Simulation summary

Ga<sub>3</sub>BP<sub>3</sub>Sb [Amm2] / PET-OMat-S (machine-learned potential) / lowest optical phonon at the zone centre (negative if imaginary): 68.74 cm⁻¹
GdOH [P4/nmm] / r²SCAN / lowest optical phonon at the zone centre (negative if imaginary): 107.3 cm⁻¹
InSnCu<sub>4</sub> [F-43m], in the unit cell of InNbCu<sub>4</sub> / HISS / lowest optical phonon at the zone centre (negative if imaginary): 65.52 cm⁻¹
YCuSe<sub>2</sub> [P3m1] / r²SCAN / lowest optical phonon at the zone centre (negative if imaginary): 79.21 cm⁻¹
Cu2ZnSiS4 [Pc], -1% uniaxial strain along [100] / GGA-PBEsol / lowest optical phonon at the zone centre (negative if imaginary): 66.94 cm⁻¹ / mean electronic relative permittivity: 7.760 / long-wavelength refractive index (mean over directions): 2.786
CuAu-ordered Ga<sub>0.5</sub>Al<sub>0.5</sub>N, +2.25% shear deformation between [100] and [001] / PET-OMAD-S (machine-learned potential) / lowest optical phonon at the zone centre (negative if imaginary): 243.7 cm⁻¹ / mean lattice thermal conductivity at 300 K: 125.8 W/(m K) / lattice thermal conductivity across the c axis at 300 K: 136.1 W/(m K) / lattice thermal conductivity along the c axis at 300 K: 105.2 W/(m K) / mean lattice thermal conductivity at 300 K with a single isotope of each element: 134.2 W/(m K)
AuLi<sub>4</sub> [I4/mmm], in the unit cell of AuMg<sub>4</sub> / r²SCAN / lowest optical phonon at the zone centre (negative if imaginary): 44.72 cm⁻¹
B2CuTi2 [#127] / GGA-PBEsol / lowest optical phonon at the zone centre (negative if imaginary): 158.0 cm⁻¹ / resistivity from phonons at 300 K (in the basal plane): 33.76 μΩ cm / resistivity from phonons at 300 K (along c): 72.09 μΩ cm / electron-phonon coupling constant λ: 0.505 / electrons' mean free path at 300 K: 3.816 nm
ordered Cd<sub>0.4</sub>Zn<sub>0.6</sub>O [R3m] / r²SCAN / lowest optical phonon at the zone centre (negative if imaginary): 27.57 cm⁻¹
Zr<sub>4</sub>CN [Cmmm], +2% (010) biaxial strain / HSEsol / lowest optical phonon at the zone centre (negative if imaginary): 79.31 cm⁻¹
ordered Zr<sub>0.5</sub>Ti<sub>0.5</sub>ZnSi<sub>2</sub> [P4mm] / PET-OMAD-S (machine-learned potential) / lowest optical phonon at the zone centre (negative if imaginary): 121.5 cm⁻¹
cadmium indium sulfide (CdIn<sub>2</sub>S<sub>4</sub>) [I-42m], +1.5% shear deformation between [001] and [100] / GGA-PBEsol / lowest optical phonon at the zone centre (negative if imaginary): 66.88 cm⁻¹
Rb<sub>2</sub>LiTlCl<sub>6</sub> [Fm-3m], in the unit cell of Cs<sub>2</sub>LiTlCl<sub>6</sub> / GGA-PBEsol / lowest optical phonon at the zone centre (negative if imaginary): -40.30 cm⁻¹ / mean electronic relative permittivity: 3.332 / long-wavelength refractive index (mean over directions): 1.825 / birefringence (extraordinary less ordinary index): 0.000
Cu2HgSiSe4 [I-42m], -4.5% biaxial strain in the (001) plane, other dimensions held / r²SCAN / lowest optical phonon at the zone centre (negative if imaginary): 20.24 cm⁻¹
Zr<sub>3</sub>S<sub>2</sub>Se<sub>4</sub> [R3] / GFN1-xTB (tight binding) (remark: doubtful: it relaxed to a cell whose proportions differ from the given one's by over 8%) / lowest optical phonon at the zone centre (negative if imaginary): 48.58 cm⁻¹
CeCoGe<sub>3</sub> [I4mm], +1% [100] uniaxial strain / PET-OMat-S (machine-learned potential) / lowest optical phonon at the zone centre (negative if imaginary): 93.80 cm⁻¹
Ga<sub>2</sub>AlP<sub>3</sub> [I-4m2], +1.5% (001) biaxial strain / GGA-PBEsol / lowest optical phonon at the zone centre (negative if imaginary): 98.77 cm⁻¹ / mean lattice thermal conductivity at 300 K: 41.56 W/(m K) / lattice thermal conductivity across the c axis at 300 K: 45.58 W/(m K) / mean lattice thermal conductivity at 300 K with a single isotope of each element: 42.68 W/(m K)
AgAlSe<sub>2</sub>O<sub>8</sub> [C2/m] / r²SCAN / lowest optical phonon at the zone centre (negative if imaginary): 47.92 cm⁻¹ / mean electronic relative permittivity: 3.093 / long-wavelength refractive index (mean over directions): 1.759
TiNbAu [P4/nmm], +0.8% [100] uniaxial strain / r²SCAN / lowest optical phonon at the zone centre (negative if imaginary): 82.83 cm⁻¹
ordered RbAgSe<sub>0.5</sub>Te<sub>0.5</sub> [P-6m2], -2% (10-10) biaxial strain / vdW-DF3-opt2 / lowest optical phonon at the zone centre (negative if imaginary): 42.51 cm⁻¹
V<sub>5</sub>Al [Cmmm], under 5 GPa / r²SCAN / lowest optical phonon at the zone centre (negative if imaginary): 155.2 cm⁻¹
WRu<sub>2</sub>Ni [P4/mmm] / GGA-PBEsol / lowest optical phonon at the zone centre (negative if imaginary): 119.1 cm⁻¹
K<sub>2</sub>CdSnS<sub>4</sub> [I-4] / r²SCAN / lowest optical phonon at the zone centre (negative if imaginary): 55.62 cm⁻¹ / mean electronic relative permittivity: 4.188 / long-wavelength refractive index (mean over directions): 2.046 / birefringence (extraordinary less ordinary index): -0.091
CuCdGaS<sub>3</sub> [Cm], +3% (001) biaxial strain / GGA-PBEsol / lowest optical phonon at the zone centre (negative if imaginary): 59.95 cm⁻¹